Computed values

MgZn2HgSSe3 (space group Pm, No. 6) by DFT-PBEsol => hole mass (harmonic mean over directions) 0.213 m_e, shear modulus (Hill average) 20.22 GPa, Young's modulus (Hill average) 54.41 GPa, highest zone-centre vibration of the computed cell 322.6 cm⁻¹, energy of mixing from Mg3HgSSe3 and Zn3HgSSe3 in the Pm structure 2.024 meV/atom, Poisson's ratio (Hill average) 0.345